Formula & System & Theory & Remark & Result \\
\hline
alpha-cristobalite SiO2 (101) surface carrying 4.9 × 10¹⁴ single silanols/cm² & band of the Ru-C stretch of CH bonded to two C and Ru (one mode per cell) at the reacting site before the step O-Ru(C5H5)* + H2O → O-Ru(OH)* + CpH (earlier: RuCp2 binds at O-H and loses Cp as CpH), 1.6 nm² surface cell & r2SCAN+rVV10 & such values missed their lab check in r2SCAN+rVV10; less sure, as it couples to atoms that were held & harmonic frequency 457 cm^-1; harmonic wavenumber with deuterium substituted for hydrogen 431 cm^-1 \\
β-Si3N4(0001) functionalized with NH2 at 6.0/nm² and NH at 6.0/nm² & band of the antisymmetric C-H stretch of CH3 bonded to N (mixed with the antisymmetric C-H stretch of CH3 bonded to C; the higher in wavenumber of 2 such; 2 modes per cell) at the reacting site after the step N-H* + Mo(NtBu)2(NMe2)2 → N-Mo(NtBu)2(NMe2)* + HNMe2, 1.5 nm² surface cell & rev-vdW-DF2 & such values missed their lab check in r2SCAN+rVV10; the product may have lower forms & intensity-weighted centroid of the harmonic frequencies 3005 cm^-1 \\